Calculated properties

According to rev-vdW-DF2, an adsorbed hydrogen atom on an iridium (111) surface already carrying 1.9 cyclopentadienyl ligands per square nanometer (1.61 nm² cell) (remark: the layer has a lower arrangement that the search missed) has a shortest bond from adsorbate H to surface Ir of 1.61 Å.